DFT results

| formula | symmetry | theory | result |
|---|---|---|---|
| Ac6NpO12 | R-3 | r²SCAN+U | local magnetic moment on Np 1.09 μ_B |
| Mn$_2$ScZrS$_6$ | R3 | DFT (r2SCAN) | local magnetic moment on Sc 0.05 μ_B; local magnetic moment on Zr 0.07 μ_B |
| sodium titanium iodide Na6TiI8 | R-3m | r²SCAN+U+rVV10 | local magnetic moment on Ti 1.74 μ_B |
| cerium uranium sulfide Ce2US5 | Pnma | DFT (r2SCAN) | local magnetic moment on Ce 0.99 μ_B; local magnetic moment on U 1.87 μ_B |
| Co$_3$FeS$_4$ | P-43m | DFT (r2SCAN) | local magnetic moment on Co 1.84 μ_B; local magnetic moment on Fe -2.89 μ_B |
| FePaF6 | Immm | r²SCAN+U | local magnetic moment on Fe 3.50 μ_B; local magnetic moment on Pa 0.81 μ_B |
| Ti$_3$TaMn$_2$ | P4/mmm | DFT (r2SCAN) | local magnetic moment on Mn 1.32 μ_B |
| Sr6CuGa | Amm2 | DFT (r2SCAN) | local magnetic moment on Ga -0.03 μ_B |
| Fr$_2$CuCr$_4$O$_{14}$·2H$_2$O | P-1 | r²SCAN+U | local magnetic moment on Cu 0.70 μ_B |
| La$_7$RhBr$_{12}$ | R-3 | r²SCAN+rVV10 | local magnetic moment on Rh -0.05 μ_B |
| double perovskite Ba$_2$LaIrO$_6$ | R-3 | DFT (r2SCAN) | local magnetic moment on Ir 0.88 μ_B; local magnetic moment on O 0.11 μ_B |
| Np$_6$PuO$_{12}$ | P-1 | r²SCAN+U | local magnetic moment on Pu 4.33 μ_B |
| RbEuCl$_3$ | R3c | r²SCAN+rVV10 | local magnetic moment on Eu 6.85 μ_B |
| Mg$_2$Am$_3$Sb$_3$O$_{14}$ | R-3m | DFT (r2SCAN) | local magnetic moment on Am 5.44 μ_B |
| VRu$_2$Ir | Ama2 | DFT (r2SCAN) | local magnetic moment on V 0.57 μ_B; local magnetic moment on Ir -0.07 μ_B |
| LiPbPuBr6 | P-31c | r²SCAN+U | local magnetic moment on Pu 4.81 μ_B |